Calculated properties

We ran r2SCAN+rVV10 on Sc2Se3 (001) (Fddd) with a TaRu (101) (P4/mmm) overlayer and found that its shortest interatomic distance across the interface is 2.61 angstrom and its interface dipole potential step ΔV is 0.17 eV.
When O_i at the ZrSi2(010)/Si(001) interface (0.42×10¹⁴/cm²) is calculated with r2SCAN (remark: the contact is strongly strained; an idealized interface; this method failed its lab check), the interfacial segregation energy (Si bulk reference) is -0.18 eV and the segregation energy E_seg from the ZrSi2 interior is -0.92 eV.